Calculated properties

With PBEsol on HSE06 geometries, we obtain for Cd$_{\mathrm{Ga}}$-V$_{\mathrm{N}}$ in wurtzite gallium mononitride (space group P6$_{3}$mc) (+1 charge state, S = 1/2, symmetry close to Cs) (remark: this charge is never the stable one) a net spin on all the Cd atoms of 0.15 electrons, a net spin on all the Ga atoms of 0.44 electrons and a net spin on all the N atoms of 0.41 electrons.